| Compound | System | Method | Remark | Result |
|---|---|---|---|---|
| a-SiO2 with a surface OH coverage of 4.1 per nm² | reaction OH* + Hhfac → hfac* + H2O (Hhfac = hexafluoroacetylacetone (enol)), 1.45 nm² cell, gas at 10 Pa | transition-state theory on HSE06-D3(BJ)//r2SCAN+rVV10 | not checked against measurements; one patch of a glass that a learned potential made; the slab has a lower form | activation energy from the local Arrhenius slope for gaseous product desorption at 250 °C 0.20 eV; common logarithm of k_des in s⁻¹ for the volatile product at 250 °C 12.9 |
| a-HfO2 with a surface OH coverage of 6.7 per nm² | reaction O-H* + Ru(EtCp)2 → O-Ru(EtCp)* + EtCpH (Ru(EtCp)2 = bis(ethylcyclopentadienyl)ruthenium) at a full inhibitor layer of aniline (bound by aniline + OH* → C6H6N* + H2O; 4.2 per nm²), less one molecule per cell,, 1.19 nm² cell, gas at 10 Pa | transition-state theory on rev-vdW-DF2//r2SCAN+rVV10 | not checked against measurements; one patch of a glass that a learned potential made; with estimated vibrations | activation energy from the local Arrhenius slope for gaseous product desorption at 250 °C 0.61 eV; common logarithm of k_des in s⁻¹ for the volatile product at 250 °C 12.9 |
| a-Al2O3 with a surface OH coverage of 7.2 per nm² | reaction [C6H6N]* + Mo(PhEt)2 → [C6H6N]Mo(PhEt)* + PhEt (Mo(PhEt)2 = bis(ethylbenzene)molybdenum) at a full inhibitor layer of aniline (bound by aniline + OH* → C6H6N* + H2O; 4.5 per nm²), 1.11 nm² cell, gas at 10 Pa | transition-state theory on optB88-vdW//r2SCAN+rVV10 | not checked against measurements; one patch of a glass that a learned potential made; the slab has a lower form; with estimated vibrations | activation energy from the local Arrhenius slope for gaseous product desorption at 250 °C 0.69 eV; common logarithm of k_des in s⁻¹ for the volatile product at 250 °C 10.1 |
| amorphous TiO2 with 4.1 OH per nm² | reaction O-H* + HfCl4 → O-HfCl3* + HCl at a full inhibitor layer of 3-hexyne (bound by hexyne + H* → C6H11*; 2.7 per nm²), less one molecule per cell,, 1.46 nm² cell, gas at 10 Pa | transition-state theory on HSE06-D3(BJ)//r2SCAN+rVV10 | not checked against measurements; one patch of a glass that a learned potential made; the separated products may be too high; with estimated vibrations | activation energy from the local Arrhenius slope for gaseous product desorption at 250 °C 0.46 eV; common logarithm of k_des in s⁻¹ for the volatile product at 250 °C 11.3 |
| amorphous Si3N4, surface groups: 4.3 NH2/nm² + 4.3 NH/nm² | reaction [C2H2N3]* + HfCl4 → Cl* + [C2H2N3]HfCl3 at a full inhibitor layer of 1,2,4-triazole (bound by triazole + NH2* → C2H2N3* + NH3; 3.4 per nm²), less one molecule per cell,, 1.16 nm² cell, gas at 10 Pa | transition-state theory on optB88-vdW//r2SCAN+rVV10 | not checked against measurements; its edge-sharing tetrahedra may be unusually reactive; one patch of a glass that a learned potential made; the slab has a lower form; with estimated vibrations | activation energy from the local Arrhenius slope for gaseous product desorption at 250 °C 0.92 eV; common logarithm of k_des in s⁻¹ for the volatile product at 250 °C 9.2 |
| a-Ta2O5 with a surface OH coverage of 4.7 per nm² | reaction O-H* + RuCpEt(CO)2 → O-Ru(C5H5)(CO)2* + C2H6 (RuCpEt(CO)2 = dicarbonyl(cyclopentadienyl)(ethyl)ruthenium), 1.27 nm² cell, gas at 10 Pa | transition-state theory on rev-vdW-DF2//r2SCAN+rVV10 | not checked against measurements; one patch of a glass that a learned potential made; the slab has a lower form | activation energy from the local Arrhenius slope for gaseous product desorption at 250 °C 0.10 eV; common logarithm of k_des in s⁻¹ for the volatile product at 250 °C 13.0 |
| hydroxylated m-ZrO2(-111) with 4.5 bridging OH/nm² | reaction O-H* + MoO2Br2 → O-MoO2Br* + HBr, 1.33 nm² cell, gas at 10 Pa | transition-state theory on r2SCAN+rVV10 | not checked against measurements; with estimated vibrations | activation energy from the local Arrhenius slope for gaseous product desorption at 250 °C 0.41 eV; log₁₀ of the Arrhenius prefactor for desorption of the gaseous reaction product, in s⁻¹, at 250 °C 16.6; common logarithm of k_des in s⁻¹ for the volatile product at 250 °C 12.6 |